Calculated properties

Crystal, System, Functional, Remark, Electron-impact TICS at 70 eV [Å²], Electron-impact TICS at 100 eV [Å²], Electron-impact TICS at 200 eV [Å²], Electron-impact TICS at 500 eV [Å²], Electron-impact TICS at 1000 eV [Å²]
gaseous Ru(allyl)Br, name: (allyl)bromoruthenium, binary-encounter-Bethe (BEB) theory on G0W0 levels//ωB97X-D3(BJ), not checked against measurements, 18.9, 18.2, 14.2, 8.25, 4.98
gaseous InH2I, name: dihydridoiodoindium, binary-encounter-Bethe (BEB) theory on G0W0 levels//ωB97X-D3(BJ), not checked against measurements, 10.8, 10.0, 7.68, 4.47, 2.72